DFT results

We ran rev-vdW-DF2 on Sc2C3 in I-43d (remark: has imaginary modes) and found that its shortest C-C distance is 1.333 Å, its shortest C-Sc distance is 2.330 Å and its shortest Sc-Sc distance is 3.157 Å. When a Ga atom (bonded to 4 O; 3.54 Å from the defect) at interstitial H (charge -1; as H on metal; nearest metals Zn at 1.6 Å, In at 2.1 Å, Ga at 2.4 Å, Ga at 3.1 Å and Ga at 3.2 Å) in amorphous In-Ga-Zn oxide (In:Ga:Zn = 1:3:2) is calculated with r²SCAN (remark: such values missed their lab check; a learned potential made the glass; usually not the lowest form at this charge; includes a lasting rearrangement of the glass), the quadrupole coupling C_Q of ⁷¹Ga is -15.0 MHz and the field-gradient asymmetry η is 0.58. We ran rev-vdW-DF2 on the reaction Mo(PF3)6(g) + 9 N2H4(g) → Mo(s) + 9 N2(g) + 6 PH3(g) + 18 HF(g) (remark: this method missed its lab check, putting depositions too far uphill) and found that its electronic reaction energy is 9.56 eV, its reaction free energy with each gas at 1 bar (200 °C) is -9.83 eV, its reaction free energy with each gas at 1 bar (300 °C) is -13.20 eV and its reaction free energy with each gas at 1 bar (400 °C) is -16.59 eV. When gaseous MoCp(allyl)(CO) (name: (allyl)(carbonyl)(cyclopentadienyl)molybdenum) is calculated with binary-encounter-Bethe (BEB) theory on Hartree-Fock orbitals with an ωB97M-V threshold (remark: not checked against measurements; Hartree-Fock's electronic state may differ from DFT's; a ground state's spin is unsure), the total electron-impact ionization cross section at 8 eV is 0.296 Å², the total electron-impact ionization cross section at 10 eV is 1.29 Å², the total electron-impact ionization cross section at 12 eV is 3.02 Å², the total electron-impact ionization cross section at 15 eV is 5.58 Å², the total electron-impact ionization cross section at 20 eV is 10.8 Å² and the total electron-impact ionization cross section at 30 eV is 18.6 Å². When an O atom (bonded to 1 Ga and 2 Zn; 3.39 Å from the defect) at interstitial H (charge +1; as a hydroxyl; nearest metals Ga at 2.3 Å, Zn at 2.4 Å, Zn at 2.5 Å, Ga at 2.6 Å and Zn at 3.2 Å) in non-crystalline InGaZnO4 formed by cooling at 3 kelvin per picosecond is calculated with r²SCAN (remark: such values missed their lab check; a learned potential made the glass), the quadrupole coupling C_Q of ¹⁷O is 3.77 MHz and the field-gradient asymmetry η is 0.78. We ran r2SCAN+rVV10 on an N atom (in C8H14HfNO; bonded to 2 C and Hf) of the adsorbed product of the step O-Hf(C5H5)(NMe2)2* + MeOH → O-Hf(C5H5)(NMe2)(OMe)* + HNMe2 (earlier: HfCp(NMe2)3 binds at O-H and loses NMe2 as HNMe2) on α-cristobalite SiO2(101) with 4.9 single silanols per nm² (coverage 0.61 per nm²) (remark: the product may have lower forms) and found that its bond length N-C is 1.45 Å, its bond length N-Hf is 2.02 Å and its height above the adsorbate-free surface's top heavy atom is 2.0 Å. We ran LC-ωPBE-D3(BJ)/SMD//B3LYP-D4 on Sc-N bond breaking by HF2⁻(aq) in ScN modeled as a Sc(OH)2(H2O)-NHSc(OH)2(H2O) cluster (explicit solvation by 3 further H2O, 1 mol dm⁻³ etchant, mechanism in which the metal first coordinates the new ligand) (remark: this method missed its lab check; includes the metal's uptake of water; the metal may hold too few waters; forms with a further bridge, which can be much lower, were left out) and found that its Gibbs energy of the product complex relative to the separated reactants (25 °C) is -149.0 kJ/mol. When charge-compensated Gd-doped tetragonal Hf0.5Zr0.5O2 (P42/nmc) with Gd on 6.25% of cation sites and vacancies on 1.56% of O sites (on a (111) polar-phase template at -3% epitaxial strain, in its own energetically favored orientation, one Hf15Zr15Gd2O63 quasirandom configuration) is calculated with HSE06 on r2SCAN+rVV10 geometries (remark: the same calculation in r2SCAN+rVV10 missed its lab check; the tetragonal cell is distorted, and is tetragonal only on average), the energy relative to the polar Pca21 film is -48.4 meV per formula unit. When the dissociation of an isolated SnBrI3 molecule into SnBrI2 and I⁻ upon capture of a free electron is calculated with CCSD(T)//ωB97X-D3(BJ) (remark: not checked against measurements), the thermochemical threshold energy at 0 K is -0.66 eV. When N occupying the oxygen site in amorphous 2:3:1 In-Ga-Zn oxide (at an O site with original bond lengths of 1.85 and 2.02 Å (Ga–O) and 2.09 Å (In–O)) is calculated with HISS (remark: a learned potential made the glass; not checked against measurements, and a related check on crystals missed; a single hole may be bound too weakly; one site in one model; includes a lasting rearrangement of the glass), the transition level below conduction band (0/-1) is 0.99 eV and the transition level above valence band (0/-1) is 2.64 eV. We ran HSE06 on the C_Be defect in wurtzite beryllia (q = -4, C displaced from the lattice site on relaxation, similar to a vacancy–interstitial complex) and found that its on-site force constant of C (softest direction) is 19.8 eV/Å², its on-site force constant of C (intermediate direction) is 33.3 eV/Å² and its on-site force constant of C (stiffest direction) is 50.1 eV/Å². When Ta(CH3)2_ads → Ta(CH2)(CH3)_ads + H_ads on aluminum-terminated Al3Ta(110) is calculated with harmonic transition-state theory on RPBE//rev-vdW-DF2 (remark: the barrier may be too low, as DFT didn't follow the whole path), the log10 of the forward rate constant in s⁻¹ (200 °C) is 5.7, the log10 of the forward rate constant in s⁻¹ (300 °C) is 6.9, the log10 of the forward rate constant in s⁻¹ (400 °C) is 7.7 and the log10 of the backward rate constant in s⁻¹ (300 °C, per site at unit coverages) is 10.8. When the gas-phase dissociation 2-C4F8⁺ → CF3CFCCF3 + F⁺ (parent molecule: (E)-octafluoro-2-butene) is calculated with ωB97M-V//ωB97X-D3(BJ) (remark: not checked against measurements), the dissociation energy at 0 K is 11.86 eV. When the V_Si defect in β-silicon nitride (charge -3, spin 1/2, about Cs symmetry, nucleus: Si with 4 N at 1.66 to 1.76 Å, 3.7 Å from the atom with the most spin, mean of 2 alike) is calculated with PBEsol on HSE06 geometries, the net spin on the atom (in its Voronoi cell) is 0.012 electrons. We ran optB88-vdW//PBE0-D3(BJ) on the gas-phase reaction CH3CH(CH3)CHC(CH3)CH3 → CH3CHCHC(CH3)CH3 + CH3 and found that its reaction enthalpy at 298 K is 280.2 kJ/mol. When SiMe3(NHSiMe3) adsorbed on fluorinated monoclinic ZrO2(-111), with 18.0 F per nm² (molecular adsorbate, areal density 0.75 nm⁻²) is calculated with r2SCAN+rVV10 (remark: the surface is metastable, as it has a lower form; a bond of the surface opens), the deformation energy of the surface is 1.62 eV, the deformation energy of the adsorbate is 0.78 eV, the interaction energy of the deformed adsorbate and surface is -3.24 eV and the nonlocal dispersion term of the adsorption energy is -0.48 eV. When gaseous GeMe2(CF3)⁺ (singlet, cation of: dimethyl(trifluoromethyl)germanium) is calculated with ωB97X-D3(BJ), the zero-point energy is 2.367 eV. When the Ag_Ga defect in β-gallia (6-fold O-coordinated Ga site, mean distance 2.00 Å, total magnetic moment 1 μB for q = -1 and 0 μB for q = -2) is calculated with HSE06 (remark: such values missed their lab check), the relaxation energy (charge -1, from the geometry of charge -2) is 1.29 eV, the Huang Rhys factor (charge -1, from the geometry of charge -2) is 42, the effective phonon energy (charge -1, along the -1/-2 configuration coordinate) is 26 meV, the relaxation energy (charge -2, from the geometry of charge -1) is 1.29 eV, the Huang Rhys factor (charge -2, from the geometry of charge -1) is 46 and the effective phonon energy (charge -2, along the -1/-2 configuration coordinate) is 23 meV. When wurtzite AlN alloyed with Y at 16.7% of the cation sites ((0001) film with εxx = εyy = +2% in the film plane, one Al40Y8N48 SQS supercell, all dipoles reversed together via the layered hexagonal structure) is calculated with r2SCAN+rVV10, the volume per cation site (at the transition state) is 21.25 Å³, the c/a ratio (at the transition state) is 1.380 and the theoretical band gap (at the transition state) is 2.47 eV. We ran RPBE on YPd in Cmcm, orthorhombic (remark: not checked against measurements) and found that its ballistic conductance per area (across the (001) plane) is 0.722 ×10¹⁵ S/m², its ballistic conductance per area (across the (100) plane) is 0.532 ×10¹⁵ S/m², its ballistic conductance per area (across the (010) plane) is 0.402 ×10¹⁵ S/m², its ballistic conductance per area (across the (110) plane) is 0.539 ×10¹⁵ S/m², its ballistic conductance per area (across the (101) plane) is 0.662 ×10¹⁵ S/m² and its ballistic conductance per area (across the (011) plane) is 0.680 ×10¹⁵ S/m². When the gas-phase reaction Hf(CF3)(OMe)3 → Hf(CF3)(OMe)2 + OMe is calculated with PBE0-D3(BJ) (remark: not checked against measurements; a species has a lower, rearranged form), the bond dissociation enthalpy at 298 K is 498.8 kJ/mol and the reaction entropy at 298 K and 1 bar is 195 J/(mol K). We ran r2SCAN+rVV10 on Co at the coincidence interface of Cu(111) with two sheets of graphene (most stable site, one solute atom per 0.66 nm², matched at 12:13 surface cells, rotated by 16.1°, graphene strained by -1.5% and -1.5%) (remark: an idealized interface, with no sites tried inside the graphene) and found that its shortest Co-Cu distance from the solute is 2.49 Å, its Bader charge of the Co solute is 0.21 e, its Hirshfeld magnetic moment of the Co solute is 1.83 μB and its Voronoi volume of the Co solute is 11.3 Å³. When the Bi_As defect in InAs (indium(III) arsenide) is calculated with DD-RSH-CAM (remark: a further charge may be stable; this method missed its lab check), the only stable charge is 0.00 e. We ran r²SCAN on hydrogen interstitial (H_i) in a-In-Ga-Zn-O with In:Ga:Zn = 2:2:1 (charge: -1, H–In bonds: 1.79 Å, 2.30 Å, 2.42 Å, H to nearest O: 2.40 Å) (remark: a learned potential made the glass; this method's wavenumbers just missed their lab check) and found that its highest harmonic wavenumber of H is 1576 cm-1 and its Bader charge of H is -0.44 e.